First-principles data

Compound; Symmetry; Case; Functional; Remark; Result
monoclinic In2 Pd8 Sb1; C2/m; -; r2SCAN; -; cell volume per atom 16.4 Å^3/atom
monoclinic K2 Te3 Zr1; P2_1/c; -; r2SCAN+rVV10; -; energy separation between the two highest valence bands 0.00 eV
Hf2TiRh; P4/mmm; -; r2SCAN; -; DOS at EF 0.44 per eV per atom
Sr2Zn4Ge3Si; P-4m2; -; r2SCAN; -; "Zn 3d orbital occupancy per atom 10; occupied Zn 3d band center relative to the Fermi level -7.81 eV; Ge 4s orbital occupancy per atom 1.7; occupied Ge 4s band center relative to the Fermi level -8.72 eV; Ge 4p orbital occupancy per atom 3.9; occupied Ge 4p band center relative to the Fermi level -2.88 eV"
tetragonal In1 O1 Sc2 Zr1; P4/mmm; -; r2SCAN; -; "Vzz(Sc) 3.32 ×10²¹ V/m²; η of the EFG at Sc 0.63; magnitude of CQ(Sc) 17.7 MHz; Sc NQR frequency ν_NQR (highest line) 3.63 MHz; Vzz(Zr) -1.16 ×10²¹ V/m²; η of the EFG at Zr 0.00"
tetragonal Ca1 Ga2 Mg6; P4/mmm; -; r2SCAN; -; "bare intraband plasma frequency ħω_p 5.38 eV; lowest unscreened intraband plasma energy over electric-field directions 4.89 eV; lowest bulk plasmon energy 11.65 eV; negative of the ratio of the real to the imaginary part of the permittivity at 633 nm 0.96; solar absorptance of an opaque sample 25 %; daylight transmittance of a 10 nm film 20 %"
Ac2ZnCrO6; P4/mmm; -; r2SCAN+U; -; net magnetic moment μ 0.00 μ_B/atom
tetragonal Co5 Ni3; I-4m2; -; r2SCAN; -; "real part of the relative permittivity at 633 nm -9.1; dielectric loss factor ε″ at 633 nm wavelength 20"
tetragonal Ba1 Ir2 Sn2; P4/nmm; -; r2SCAN; -; "bare intraband plasma frequency ħω_p 3.40 eV; lowest unscreened intraband plasma energy over electric-field directions 1.86 eV; lowest bulk plasmon energy 11.99 eV; negative of the ratio of the real to the imaginary part of the permittivity at 633 nm 0.04; solar absorptance of an opaque sample 42 %; daylight transmittance of a 10 nm film 29 %"
trigonal Cl6 K1 Sr1 Y1; P-31c; -; r2SCAN+rVV10; -; "magnitude of CQ(Sr) 19.2 MHz; Sr NQR frequency ν_NQR (highest line) 3.20 MHz; Vzz(Y) 0.84 ×10²¹ V/m²; η of the EFG at Y 0.00; Vzz(Cl) -3.25 ×10²¹ V/m²; η of the EFG at Cl 0.93"
hexagonal Sb3 Zn1 Zr5; P6_3/mcm; -; r2SCAN; -; "Zr 4d orbital occupancy per atom 3.4; occupied Zr 4d band center relative to the Fermi level -2.07 eV; Zn 3d orbital occupancy per atom 9.9; occupied Zn 3d band center relative to the Fermi level -7.49 eV; Sb 5s orbital occupancy per atom 1.5; occupied Sb 5s band center relative to the Fermi level -10.39 eV"
MnPtIrO6; P-31c; -; r2SCAN+U; -; "Mn 3d orbital occupancy per atom 5.0; occupied Mn 3d band center relative to the Fermi level -3.28 eV; Pt 5d orbital occupancy per atom 7.5; occupied Pt 5d band center relative to the Fermi level -4.38 eV; Ir 5d orbital occupancy per atom 6.3; occupied Ir 5d band center relative to the Fermi level -4.63 eV"
orthorhombic La2 O7 Ta1 Y1; Cmcm; -; r2SCAN; -; "band gap pressure coefficient -14.7 meV/GPa; theoretical dE_g/d ln V 2.16 eV; incompressibility K 146 GPa"
Rb4InAsCl12; P4/mmm; -; r2SCAN+rVV10; -; "nearest-neighbour bond length d(As–Cl) 2.26 Å; nearest-neighbour bond length d(In–Cl) 2.51 Å; nearest-neighbour bond length d(Rb–Cl) 3.36 Å"
orthorhombic F1 Nb2 O7 Ta1; Cmmm; -; r2SCAN; -; "effective mass of electrons along the crystallographic c axis 0.30 m_e; electron effective mass along a 1.1 m_e; me*[010] 3.4 m_e"
rhombohedral cobalt metastannate (CoSnO3); R-3; -; r2SCAN+U; -; "single-crystal elastic constant C11 312 GPa; single-crystal elastic constant C12 161 GPa; single-crystal elastic constant C13 108 GPa; single-crystal elastic constant C33 229 GPa; single-crystal elastic constant C44 53.0 GPa; single-crystal elastic constant C14 10.2 GPa"
monoclinic Ca1 O21 P6 Ta2; C2/m; -; r2SCAN; -; "nearest-neighbour bond length d(P–O) 1.47 Å; nearest-neighbour bond length d(Ta–O) 1.74 Å; nearest-neighbour bond length d(Ca–O) 2.28 Å"
trigonal Mg1 O6 Ru2; P-31m; -; r2SCAN; -; ΔHf -1.48 eV/atom
Cu2ZnSiSe4; I-4; -; r2SCAN; -; "band gap pressure coefficient 67.0 meV/GPa; theoretical dE_g/d ln V -4.78 eV; theoretical rate of change of the minimum vertical gap with the natural logarithm of volume -4.78 eV; incompressibility K 71.3 GPa"
tetragonal Cr8 V1; I4/mmm; -; r2SCAN; -; net magnetic moment μ 0.00 μ_B/atom
rhombohedral Mg1 Ni2 Sn4; R-3m; -; r2SCAN; -; cell volume per atom 20.5 Å^3/atom
hexagonal Ir1 Mg3; P6_3cm; -; r2SCAN; metallic, and in good metals electrons carry most of the heat; "electronic thermal conductivity κe at room temperature estimated using the Wiedemann-Franz law 58 W/(m·K); ratio of bulk modulus to shear modulus 2.33; compressional wave velocity 4.61 km s⁻¹; vt 2.41 km s⁻¹; Debye velocity 2.69 km s⁻¹; θD 304 K; κL,min 0.76 W/(m·K)"
tetragonal Ag1 Ge4 Ir3 Sr2; P-4m2; Mössbauer hyperfine parameters of 193Ir; r2SCAN; -; average isomer shift relative to Ir metal 0.46 mm/s
orthorhombic Ca3 Pd1 Sr1; Pmn2_1; -; r2SCAN+rVV10; -; "Bader volume averaged over Sr sites 31.8 Å^3; Bader volume averaged over Ca sites 32.1 Å^3; Bader volume averaged over Pd sites 63.5 Å^3"
Ca3Au2Ga9; Immm; -; r2SCAN; -; "real part of the relative permittivity at 633 nm -6.2; dielectric loss factor ε″ at 633 nm wavelength 31"
tetragonal Al8 Au4 Si1 Sr1; P4mm; -; r2SCAN; -; "intraband plasma frequency 4.59 eV; rms electron group velocity at EF 7.41 ×10⁵ m/s; product of resistivity and mean free path 18.5 ×10⁻¹⁶ Ω m²; min. plasma freq. 2.54 eV; ħω_p (max) 5.33 eV; resistivity–mean free path product along the best axis 14.2 ×10⁻¹⁶ Ω m²"
Li3SmBi2; P-3m1; -; r2SCAN; -; "modulus of rigidity (G) 31.5 GPa; elastic modulus 75.3 GPa; Poisson ratio (ν) 0.19; density 7.01 g/cm3; incompressibility K 41.1 GPa; universal anisotropy index A^U 0.98"
cubic Ag3 Ge3 P6 Sn2; I-43m; -; GW (G0W0@r2SCAN); -; "theoretical minimum direct band gap 0.60 eV; quasiparticle residue at the top of the valence band 0.76; spectral weight of the quasiparticle peak at the CBM 0.77; theoretical fundamental gap including spin–orbit effects 0.56 eV; theoretical smallest same-k valence-to-conduction gap with SOC 0.59 eV"
orthorhombic Cu4 Ga4 Sc3; Immm; -; r2SCAN; -; DOS at EF 0.65 per eV per atom
MnRh2TeO8; P2/m; -; r2SCAN+U; -; net magnetic moment μ 0.25 μ_B/atom
orthorhombic Np1 Ra1 S3; Pnma; -; r2SCAN+rVV10; -; "VBM offset between the two spin channels 0.77 eV; width of the fully spin-polarized energy window above the CBM 0.97 eV"
orthorhombic Br2 F1 In1; Immm; -; r2SCAN+rVV10; -; "nearest-neighbour bond length d(In–F) 2.10 Å; nearest-neighbour bond length d(In–Br) 2.66 Å"